Compound & Space group & System & Theory & Remark & Result \\
\hline
tetragonal rutile tin dioxide & - & yttrium-on-tin substitution, lowest-energy configuration for each charge state & HSEsol & the supercell may bias an open shell's anisotropy; not checked against measurements & lowest of the three principal elastic dipole components, charge +1, Fermi level pinned to the VBM (positive = lattice dilation) 7.1 eV; middle eigenvalue of the elastic dipole tensor, charge state +1, E$_F$ at the valence band maximum (positive for lattice expansion) 18.7 eV; maximum principal elastic dipole, charge +1, E$_F$ − E$_{VBM}$ = 0 (positive for expansion) 20.1 eV \\
HfO2 & Pca21 & interstitial Mo, in the lowest form on its migration path & HSE06 & a rival form or path lies close; not checked against measurements & lowest of the three principal elastic dipole components, charge +2, Fermi level pinned to the VBM (positive = lattice dilation) 14.1 eV; middle eigenvalue of the elastic dipole tensor, charge state +2, E$_F$ at the valence band maximum (positive for lattice expansion) 22.0 eV; maximum principal elastic dipole, charge +2, E$_F$ − E$_{VBM}$ = 0 (positive for expansion) 26.4 eV \\
β-silicon carbide & - & hydrogen interstitial complexed with a phosphorus-on-silicon substitution, lowest-energy configuration for each charge state & r²SCAN & the pair may not be bound; not checked against measurements & lowest of the three principal elastic dipole components, charge +2, Fermi level pinned to the VBM (positive = lattice dilation) -3.8 eV; middle eigenvalue of the elastic dipole tensor, charge state +2, E$_F$ at the valence band maximum (positive for lattice expansion) 1.1 eV; maximum principal elastic dipole, charge +2, E$_F$ − E$_{VBM}$ = 0 (positive for expansion) 3.8 eV \\
gallium nitride & - & manganese-on-gallium substitution, lowest-energy configuration for each charge state & DD-r2SCAN & not checked against measurements & lowest of the three principal elastic dipole components, charge -1, Fermi level pinned to the VBM (positive = lattice dilation) 5.1 eV; middle eigenvalue of the elastic dipole tensor, charge state -1, E$_F$ at the valence band maximum (positive for lattice expansion) 5.1 eV; maximum principal elastic dipole, charge -1, E$_F$ − E$_{VBM}$ = 0 (positive for expansion) 7.6 eV \\
bixbyite In2O3 & Ia-3 & N on O's site next to a vacancy of In, in its lowest form at each charge & HSE06 & the supercell may bias an open shell's anisotropy; not checked against measurements & minimum principal component of the elastic dipole tensor for q = 0 (positive = expansive) -1.9 eV; P$_2$ (q = 0), elastic dipole tensor eigenvalue with P$_1$ ≤ P$_2$ ≤ P$_3$ (positive for expansion) 5.7 eV; largest eigenvalue of the defect force-dipole tensor at charge 0 (positive when the defect expands the lattice) 6.5 eV \\
ordered Hf$_{0.5}$Zr$_{0.5}$O$_2$ & No. 7 & nitrogen-on-oxygen substitution complexed with a magnesium-on-hafnium substitution, ordered alloy, lowest-energy configuration for each charge state & HSE06 & the supercell may bias an open shell's anisotropy; not checked against measurements & lowest of the three principal elastic dipole components, charge +2, Fermi level pinned to the VBM (positive = lattice dilation) -1.6 eV; middle eigenvalue of the elastic dipole tensor, charge state +2, E$_F$ at the valence band maximum (positive for lattice expansion) 4.9 eV; maximum principal elastic dipole, charge +2, E$_F$ − E$_{VBM}$ = 0 (positive for expansion) 11.9 eV \\
monoclinic gallium oxide & - & platinum-on-gallium substitution, lowest-energy configuration for each charge state & DD-r2SCAN & the supercell may bias an open shell's anisotropy; not checked against measurements & minimum principal component of the elastic dipole tensor for q = 0 (positive = expansive) 5.1 eV; P$_2$ (q = 0), elastic dipole tensor eigenvalue with P$_1$ ≤ P$_2$ ≤ P$_3$ (positive for expansion) 6.2 eV; largest eigenvalue of the defect force-dipole tensor at charge 0 (positive when the defect expands the lattice) 12.6 eV \\
IGZO & No. 10 & gallium monovacancy complexed with a tin-on-gallium substitution, cations ordered, energetically most favourable configuration at each charge & r²SCAN & not checked against measurements & lowest of the three principal elastic dipole components, charge -2, Fermi level pinned to the VBM (positive = lattice dilation) 5.5 eV; middle eigenvalue of the elastic dipole tensor, charge state -2, E$_F$ at the valence band maximum (positive for lattice expansion) 12.7 eV; maximum principal elastic dipole, charge -2, E$_F$ − E$_{VBM}$ = 0 (positive for expansion) 18.7 eV \\
diamond cubic Si & Fd-3m & interstitial Hf, in its lowest form at each charge & r²SCAN & the spin is unsure & lowest of the three principal elastic dipole components, charge +2, Fermi level pinned to the VBM (positive = lattice dilation) 9.3 eV; middle eigenvalue of the elastic dipole tensor, charge state +2, E$_F$ at the valence band maximum (positive for lattice expansion) 9.3 eV; maximum principal elastic dipole, charge +2, E$_F$ − E$_{VBM}$ = 0 (positive for expansion) 10.8 eV \\
aluminum nitride & - & arsenic-on-nitrogen substitution, lowest-energy configuration for each charge state & r²SCAN & not checked against measurements & lowest of the three principal elastic dipole components, charge +1, Fermi level pinned to the VBM (positive = lattice dilation) 20.9 eV; middle eigenvalue of the elastic dipole tensor, charge state +1, E$_F$ at the valence band maximum (positive for lattice expansion) 22.5 eV; maximum principal elastic dipole, charge +1, E$_F$ − E$_{VBM}$ = 0 (positive for expansion) 22.5 eV \\
corundum (alumina) & - & niobium-on-aluminum substitution, lowest-energy configuration for each charge state & HSE06 & not checked against measurements & lowest of the three principal elastic dipole components, charge +2, Fermi level pinned to the VBM (positive = lattice dilation) 9.9 eV; middle eigenvalue of the elastic dipole tensor, charge state +2, E$_F$ at the valence band maximum (positive for lattice expansion) 9.9 eV; maximum principal elastic dipole, charge +2, E$_F$ − E$_{VBM}$ = 0 (positive for expansion) 24.8 eV \\
wurtzite ZnO & P63mc & vacancy of O next to a vacancy of Zn, in its lowest form at each charge & HSE06 & not checked against measurements & lowest of the three principal elastic dipole components, charge +1, Fermi level pinned to the VBM (positive = lattice dilation) 9.0 eV; middle eigenvalue of the elastic dipole tensor, charge state +1, E$_F$ at the valence band maximum (positive for lattice expansion) 10.4 eV; maximum principal elastic dipole, charge +1, E$_F$ − E$_{VBM}$ = 0 (positive for expansion) 11.6 eV \\
ZrSiO4 & I41/amd & F on O's site next to interstitial H, in its lowest form at each charge & HSE06 & not checked against measurements & minimum principal component of the elastic dipole tensor for q = 0 (positive = expansive) -1.1 eV; P$_2$ (q = 0), elastic dipole tensor eigenvalue with P$_1$ ≤ P$_2$ ≤ P$_3$ (positive for expansion) 2.6 eV; largest eigenvalue of the defect force-dipole tensor at charge 0 (positive when the defect expands the lattice) 10.6 eV \\
alpha-molybdenum disilicide & - & phosphorus-on-molybdenum substitution & RPBE & not checked against measurements & lowest eigenvalue of the elastic dipole tensor (positive for lattice expansion) 2.1 eV; P$_2$, elastic dipole tensor eigenvalue with P$_1$ ≤ P$_2$ ≤ P$_3$ (positive for expansion) 11.0 eV; elastic dipole tensor, max. principal value (> 0 for expansion) 12.9 eV \\
baddeleyite (zirconia) & - & boron interstitial, lowest-energy state along the hop path & GGA-PBEsol & a rival form or path lies close; not checked against measurements & lowest of the three principal elastic dipole components, charge +3, Fermi level pinned to the VBM (positive = lattice dilation) -5.1 eV; middle eigenvalue of the elastic dipole tensor, charge state +3, E$_F$ at the valence band maximum (positive for lattice expansion) 10.8 eV; maximum principal elastic dipole, charge +3, E$_F$ − E$_{VBM}$ = 0 (positive for expansion) 16.2 eV \\
B20 CoSi & P213 & Mg on Co's site & GGA-PBEsol & not checked against measurements & lowest eigenvalue of the elastic dipole tensor (positive for lattice expansion) 11.1 eV; P$_2$, elastic dipole tensor eigenvalue with P$_1$ ≤ P$_2$ ≤ P$_3$ (positive for expansion) 11.1 eV; elastic dipole tensor, max. principal value (> 0 for expansion) 15.6 eV \\
theta-copper dialuminide & No. 140 & scandium-on-copper substitution & r²SCAN & not checked against measurements & lowest eigenvalue of the elastic dipole tensor (positive for lattice expansion) 3.6 eV; P$_2$, elastic dipole tensor eigenvalue with P$_1$ ≤ P$_2$ ≤ P$_3$ (positive for expansion) 13.4 eV; elastic dipole tensor, max. principal value (> 0 for expansion) 22.1 eV \\
wurtzite beryllium oxide & No. 186 & hydrogen interstitial, lowest-energy state along the hop path & r²SCAN & a rival form or path lies close; not checked against measurements & lowest of the three principal elastic dipole components, charge +1, Fermi level pinned to the VBM (positive = lattice dilation) 3.3 eV; middle eigenvalue of the elastic dipole tensor, charge state +1, E$_F$ at the valence band maximum (positive for lattice expansion) 3.3 eV; maximum principal elastic dipole, charge +1, E$_F$ − E$_{VBM}$ = 0 (positive for expansion) 13.0 eV \\
magnesium oxide & - & oxygen monovacancy complexed with a lithium-on-magnesium substitution, lowest-energy configuration for each charge state & DD-r2SCAN & the supercell may bias an open shell's anisotropy; not checked against measurements & minimum principal component of the elastic dipole tensor for q = 0 (positive = expansive) 0.2 eV; P$_2$ (q = 0), elastic dipole tensor eigenvalue with P$_1$ ≤ P$_2$ ≤ P$_3$ (positive for expansion) 1.3 eV; largest eigenvalue of the defect force-dipole tensor at charge 0 (positive when the defect expands the lattice) 1.3 eV \\
cubic scandium oxide & No. 206 & nitrogen-on-oxygen substitution, lowest-energy configuration for each charge state & HSE06 & the supercell may bias an open shell's anisotropy; not checked against measurements & lowest of the three principal elastic dipole components, charge +2, Fermi level pinned to the VBM (positive = lattice dilation) 0.1 eV; middle eigenvalue of the elastic dipole tensor, charge state +2, E$_F$ at the valence band maximum (positive for lattice expansion) 6.1 eV; maximum principal elastic dipole, charge +2, E$_F$ − E$_{VBM}$ = 0 (positive for expansion) 12.7 eV \\
beta-silicon nitride & No. 176 & silicon-on-nitrogen antisite defect, lowest-energy configuration for each charge state & DD-r2SCAN & not checked against measurements & lowest of the three principal elastic dipole components, charge +1, Fermi level pinned to the VBM (positive = lattice dilation) 3.7 eV; middle eigenvalue of the elastic dipole tensor, charge state +1, E$_F$ at the valence band maximum (positive for lattice expansion) 35.5 eV; maximum principal elastic dipole, charge +1, E$_F$ − E$_{VBM}$ = 0 (positive for expansion) 35.5 eV \\
ruthenium & - & zinc on a lattice site & r²SCAN & the same calculation in PBEsol missed its lab check & lowest eigenvalue of the elastic dipole tensor (positive for lattice expansion) -0.3 eV; P$_2$, elastic dipole tensor eigenvalue with P$_1$ ≤ P$_2$ ≤ P$_3$ (positive for expansion) -0.3 eV; elastic dipole tensor, max. principal value (> 0 for expansion) 2.6 eV \\
C & Fd-3m & F on C's site, in its lowest form at each charge & DD-r2SCAN & - & lowest of the three principal elastic dipole components, charge +1, Fermi level pinned to the VBM (positive = lattice dilation) 14.1 eV; middle eigenvalue of the elastic dipole tensor, charge state +1, E$_F$ at the valence band maximum (positive for lattice expansion) 17.7 eV; maximum principal elastic dipole, charge +1, E$_F$ − E$_{VBM}$ = 0 (positive for expansion) 22.8 eV \\
rhodium & - & gallium–vacancy pair, lowest-energy state along the hop path & GGA-PBEsol & this method missed its lab check & lowest eigenvalue of the elastic dipole tensor (positive for lattice expansion) -8.1 eV; P$_2$, elastic dipole tensor eigenvalue with P$_1$ ≤ P$_2$ ≤ P$_3$ (positive for expansion) -7.9 eV; elastic dipole tensor, max. principal value (> 0 for expansion) -7.7 eV \\
anatase TiO2 & I41/amd & Ni on Ti's site, in its lowest form at each charge & r²SCAN & the supercell may bias an open shell's anisotropy; not checked against measurements & lowest of the three principal elastic dipole components, charge -2, Fermi level pinned to the VBM (positive = lattice dilation) -1.4 eV; middle eigenvalue of the elastic dipole tensor, charge state -2, E$_F$ at the valence band maximum (positive for lattice expansion) 7.1 eV; maximum principal elastic dipole, charge -2, E$_F$ − E$_{VBM}$ = 0 (positive for expansion) 7.1 eV \\
iridium & - & zinc–vacancy pair, lowest-energy state along the hop path & GGA-PBEsol & this method missed its lab check & lowest eigenvalue of the elastic dipole tensor (positive for lattice expansion) -13.6 eV; P$_2$, elastic dipole tensor eigenvalue with P$_1$ ≤ P$_2$ ≤ P$_3$ (positive for expansion) -13.6 eV; elastic dipole tensor, max. principal value (> 0 for expansion) -12.0 eV \\
gallium arsenide & - & fluorine-on-arsenic substitution, lowest-energy configuration for each charge state & r²SCAN & - & minimum principal component of the elastic dipole tensor for q = 0 (positive = expansive) -12.2 eV; P$_2$ (q = 0), elastic dipole tensor eigenvalue with P$_1$ ≤ P$_2$ ≤ P$_3$ (positive for expansion) -6.8 eV; largest eigenvalue of the defect force-dipole tensor at charge 0 (positive when the defect expands the lattice) 1.7 eV \\